Calculated properties

We ran r2SCAN on Al3 Rh4 Ti1 (I4/mmm, #139) and found that its calculated electronic band gap is 0.00 eV.
We ran r2SCAN on Ga2 In1 Pd2 Sc1 (P-3m1, #164) and found that its formation enthalpy is -0.65 eV atom⁻¹.